Computed values

formula & system & functional & remark & result \\
\hline
TiNI2 adsorbed on N/Ti-terminated TiN(100) & - & r2SCAN+rVV10//rev-vdW-DF2 & the same calculation in rev-vdW-DF2 missed its lab check & E$_{form}$ using solid Ti and HI, NH$_{3}$ and H$_{2}$ gases as references -5.15 eV \\
CH$_{2}$C(O)O/Co(0001) & - & RPBE//rev-vdW-DF2 & the same calculation in rev-vdW-DF2 missed its lab check & formation energy w.r.t. CH$_{4}$(g) + H$_{2}$O(g) + H$_{2}$(g) 3.88 eV \\
OSiO/Mo(110) & - & RPBE//rev-vdW-DF2 & the same calculation in rev-vdW-DF2 missed its lab check & formation energy w.r.t. H$_{2}$O(g) + SiH$_{4}$(g) + H$_{2}$(g) -2.03 eV \\
CH$_{3}$CCC adsorbed on the Co/Si termination of CoSi$_{2}$(110) & - & r2SCAN+rVV10//rev-vdW-DF2 & the same calculation in rev-vdW-DF2 missed its lab check & ΔE$_{f}$ [CH$_{4}$(g)/H$_{2}$(g) reference] 5.26 eV \\
N on O's site in amorphous InGaZnO4 (cooled at 270 K/ps) & at an O site originally bonded to Ga at 1.82 Å, In at 2.14 Å, In at 2.32 Å, Fermi level at the conduction band minimum, against ½N2 and ½O2 & HSE06 (relaxed in HSE06) & a learned potential made the glass; not checked against measurements, and a related check on crystals missed; one site in one model & charged-state formation energy (q = +1) 4.80 eV; charged-state formation energy (q = 0) 4.54 eV; charged-state formation energy (q = -1) 3.54 eV \\
RuI adsorbed on Ru/Si-terminated CsCl-type RuSi(110) & - & optB88-vdW//rev-vdW-DF2 & the same calculation in rev-vdW-DF2 missed its lab check & formation energy with Ru(s), HI(g) and H$_{2}$(g) as reference states -0.21 eV \\
nitrogen substituting for oxygen in amorphous indium gallium zinc oxide (In:Ga:Zn = 1:4:1) & O site originally coordinated by two Ga (1.87, 2.10 Å) and one In (2.18 Å), Fermi level at the CBM, referenced to ½N$_{2}$ and ½O$_{2}$ & DD-PBE0 & a learned potential made the glass; not checked against measurements, and a related check on crystals missed; one site in one model & charged-state formation energy (q = +1) 6.29 eV; charged-state formation energy (q = -1) 3.50 eV \\
CH$_{3}$NH/Ni(111) & - & r2SCAN+rVV10//rev-vdW-DF2 & the same calculation in rev-vdW-DF2 missed its lab check & formation energy w.r.t. CH$_{4}$(g) + NH$_{3}$(g) + H$_{2}$(g) 0.48 eV \\
SiH on O-precovered Ru(0001) (11.8 O/nm²) & supercell area of 1.02 nm² & optB88-vdW//rev-vdW-DF2 & the same calculation in rev-vdW-DF2 missed its lab check on clean surfaces & ΔE$_{f}$ [SiH$_{4}$(g)/H$_{2}$(g) reference] -0.52 eV; E$_{ads}$ − E$_{ads}$(clean surface), positive if weaker 0.99 eV \\
interstitial O$_{2}$ in amorphous In-Ga-O (In:Ga = 3:1) & cavity-adjacent position occupied in the 0 charge state by spin-triplet O$_{2}$, both O atoms uncoordinated by metal, ε$_{F}$ at the CBM, chemical potential taken from O$_{2}$ gas & HSE06 (relaxed in HSE06) & a learned potential made the glass; not checked against measurements, and a related check on crystals missed; without dispersion; one site in one model & charged-state formation energy (q = 0) 1.32 eV; charged-state formation energy (q = -1) 1.11 eV; charged-state formation energy (q = -2) 0.66 eV \\
CH$_{3}$NC on δ-Ni$_{2}$Si(100), Ni-terminated, in the b < a < c axis setting & - & rev-vdW-DF2 & this method missed its lab check & formation energy w.r.t. CH$_{4}$(g) + NH$_{3}$(g) + H$_{2}$(g) 2.43 eV \\
single-atom N adsorbate on the mixed Al+Rh termination of RhAl(110) & - & RPBE//rev-vdW-DF2 & the same calculation in rev-vdW-DF2 missed its lab check & ΔE$_{f}$ [NH$_{3}$(g)/H$_{2}$(g) reference] 1.40 eV \\